Calculated properties

Within HSE06 on r2SCAN geometries, an O atom (bonded to 1 In, 1 Ga and 1 Zn; 3.20 Å from the defect) at interstitial H (charge -1; as a hydroxyl; nearest metals Zn at 2.4 Å, In at 2.6 Å, In at 3.0 Å, Ga at 3.2 Å and Ga at 3.2 Å) in amorphous InGaZnO4 of low density (5.24 g/cm³) (remark: such values missed their lab check; a learned potential made the glass; metals trap two of the electrons, and in HSE06 such forms are almost never as stable as charge +1; includes a lasting rearrangement of the glass) is found to have a NQCC C_Q for ¹⁷O of 5.31 MHz.